Calculated properties

According to DFT (PBEsol), Hg2Zn3Se4Te (space group R3m) has a lowest optical phonon at the zone centre (negative if imaginary) of 19.34 cm⁻¹. At the DFT (PBEsol) level, V<sub>4</sub>SbSe<sub>8</sub> (space group F-43m) shows a lowest optical phonon at the zone centre (negative if imaginary) of 53.77 cm⁻¹. According to DFT (PBEsol), intermetallic MgYPdAu (space group F-43m) has a lowest optical phonon at the zone centre (negative if imaginary) of 66.41 cm⁻¹. According to MACE-MPA-0 (machine-learned potential), TlIn<sub>4</sub>I<sub>5</sub> (thallium indium iodide) (space group Immm) has a lowest optical phonon at the zone centre (negative if imaginary) of 15.66 cm⁻¹. According to DFT (PBEsol), intermetallic HfCrAl<sub>4</sub> (space group Pmma) has a lowest optical phonon at the zone centre (negative if imaginary) of 60.55 cm⁻¹. At the PET-OMat-S+D3(BJ) (machine-learned potential) level, CdHg4S2Se3 (space group Imm2) shows a lowest optical phonon at the zone centre (negative if imaginary) of 19.86 cm⁻¹. According to DFT (PBEsol), Mg2Cd3Se2Te3 (space group Cm) has a lowest optical phonon at the zone centre (negative if imaginary) of 33.21 cm⁻¹. At the DFT (PBEsol) level, ScAsSe (space group Pnma) shows a lowest optical phonon at the zone centre (negative if imaginary) of 87.41 cm⁻¹.